Simulation summary

Crystal  Symmetry  System  Method  Remark  Result
Ca11ZrC24  C2/m  -  r2SCANh  -  theoretical density 2.41 g cm⁻³
Ga2Ru3Ti2  I4/mmm  -  SCAN  -  theoretical density 9.09 g cm⁻³; total density of states (TDOS) at EF 0.06 per eV per atom
Sr2LaV2O7  C2/m  -  r2SCAN  -  K0 162 GPa
NaNbMo3Se6S2  P63/mmc  -  HSE06  -  calculated Eg 1.78 eV
Ag2Pd  I4/mmm  -  r2SCAN+rVV10  -  theoretical density 11.09 g cm⁻³; energy above the lowest-energy combination of other phases 13 meV/atom; E_coh 3.66 eV atom⁻¹; total density of states (TDOS) at EF 0.34 per eV per atom
Na2Ba3H4SBr2  I4/mmm  -  HSEsol  -  calculated smallest direct band-gap energy Eg,dir 3.50 eV; theoretical density 3.95 g cm⁻³; energy above the lowest-energy combination of other phases 59 meV/atom
Be2Tm2O5  P-1  -  r2SCAN  -  formation energy -3.44 eV atom⁻¹
ScLiTe2  P3m1  -  r2SCAN  -  modulus of rigidity 11 GPa; Young modulus 30 GPa
MgSiB2  P42/mmc  (111) surface  r2SCAN  -  surface energy γ 1.15 J/m2
HfNb8WC8H2 (010)  Cm  -  r2SCAN  -  surface energy γ 1.67 J/m2
SnZr2 (11-21)  P-62m  -  r2SCAN  -  surface energy γ 1.57 J/m2
V7TiAl7BO28  P1  -  HSE06  -  calculated smallest direct band-gap energy Eg,dir 2.49 eV; theoretical density 3.65 g cm⁻³; energy above the lowest-energy combination of other phases 73 meV/atom
CeSc3In4B8O24 (10-14)  R-3  -  r2SCAN  may be polar  surface energy γ 1.13 J/m2
CuO2  Pbca  -  r2SCAN+U  -  modulus of rigidity 56 GPa; Young modulus 145 GPa
NaSr4B3N6  Im-3m  -  r2SCAN+rVV10  -  formation energy -1.30 eV atom⁻¹
Ti3VO6  R-3  -  r2SCAN  -  ferromagnetic stabilization energy relative to the lowest competing magnetic order 27 meV per magnetic atom